{"compound": "InGaZnO4", "space_group": "P2/m", "system": "Ga-site Mn (MnGa), ordered cations, spin moment of 4 μB in the 0 charge state and 5 μB in the -1 charge state", "method": "HSE", "ε(0/-1) − E_v [eV]": 2.89, "E_c − ε(0/-1) [eV]": 0.13}
{"compound": "monoclinic HfO2", "space_group": "P21/c", "system": "Hg on Hf's site, net spin 1 μB at charge +1 and 0 μB at charge 0", "method": "r²SCAN", "remark": "this method missed its lab check", "ε(+1/0) − E_v [eV]": 0.54, "E_c − ε(+1/0) [eV]": 4.05}
{"compound": "freestanding monolayer 2H-WSe2 with N2 at the Se site", "method": "dielectric-dependent range-separated hybrid r2SCAN", "remark": "the same atoms are lower as another defect; such values missed their lab check", "ε(+1/0) − E_v [eV]": 0.44, "E_c − ε(+1/0) [eV]": 2.14, "(+1/0) charge transition level relative to the vacuum level [eV]": -5.33, "ε(0/-1) − E_v [eV]": 2.38, "E_c − ε(0/-1) [eV]": 0.19, "(0/-1) charge transition level relative to the vacuum level [eV]": -3.38}
{"compound": "alpha-quartz SiO2", "space_group": "P3221", "system": "Hf on Si's site next to interstitial H, net spin 1 μB at charge 0 and 0 μB at charge -1, in a metastable form at charge 0", "method": "HSE", "remark": "one charge is never the lowest (negative U)", "ε(0/-1) − E_v [eV]": 3.95, "E_c − ε(0/-1) [eV]": 3.87}
{"compound": "alpha-Al2O3", "system": "O-site S (SO), μ_tot(q = +4) = 0 μB, μ_tot(q = +3) = 1 μB", "method": "r²SCAN", "remark": "it has rearranged away from the named sites; one charge is never the lowest (negative U); an unsure charge correction; this method missed its lab check", "ε(+4/+3) − E_v [eV]": 2.61, "E_c − ε(+4/+3) [eV]": 4.54}
{"compound": "c-In2O3", "system": "interstitial Mo (Mo_i)", "method": "HSE", "remark": "a lower state may be missing; less sure for a partly filled d or f shell; the host's gap may be too narrow; this method missed its lab check", "ε(+5/+4) − E_v [eV]": 1.03, "E_c − ε(+5/+4) [eV]": 1.58, "ε(+4/+3) − E_v [eV]": 1.45, "E_c − ε(+4/+3) [eV]": 1.16}
{"compound": "α-Si3N4", "system": "interstitial As (As_i)", "method": "HSE", "remark": "a lower state may be missing; the host's gap may be too narrow; this method missed its lab check", "ε(0/-1) − E_v [eV]": 3.41, "E_c − ε(0/-1) [eV]": 2.73}
{"compound": "wurtzite GaN", "space_group": "P63mc", "system": "interstitial P (P_i)", "method": "r2SCAN with HSE06 band edges", "remark": "a lower state may be missing; the host's gap may be too narrow", "ε(+1/0) − E_v [eV]": 1.67, "E_c − ε(+1/0) [eV]": 1.55, "ε(0/-1) − E_v [eV]": 2.89, "E_c − ε(0/-1) [eV]": 0.32}